| crystal | space group | system | method | result |
|---|---|---|---|---|
| tetragonal ZrHfSr2O6(100) | I4/m | 11.6 Å thick film | r2SCAN | calculated band gap 4.37 eV |
| rhombohedral CrCl3 | - | sheet, number of layers: 1 | rev-vdW-DF2 | hole eff. mass (directional harmonic avg.) 3.190 mₑ; largest local spin magnetic moment μ_spin 2.843 μ_B |